Computed values

At the DFT-LDA level, a Sb-for-S substitution (Sb_S) (site 2 of 6) in NbWS3Se (P3m1) (1 in every 24 substituted) (remark: doubtful: the cells may differ in a second way, such as a distortion that only some of them made, so their differences needn't come from the stated change) shows a near-Fermi-level density of states (DOS, window half-width ≈ 0.4 eV) of 0.471 states/eV per atom.